Computed values

Formula & Space group & Functional & Elastic constant (C46) [GPa] \\
\hline
CsZnInCl₄ & P2₁/m, no. 11 & r2SCAN+rVV10 & 0.2 \\